Q: What does r²SCAN give for Ba1 Ga1 O6 Te1 (P-31c, no. 163)?
A: The theoretical width of the forbidden gap in the insulating spin sub-band is 4.23 eV.